r2SCAN predicts that intermetallic PdNiIn2Bi (P3m1) (+2.25% biaxial strain in the (10-10) plane) has an electronic density of states near the Fermi level (within about 0.2 eV) of 0.462 states/eV per atom and a mean biaxial stress (tension positive) of 1.807 GPa.
PBEsol predicts that Ag4Ir5 (I4/mmm) has an electronic density of states near the Fermi level (within about 0.2 eV) of 0.709 states/eV per atom.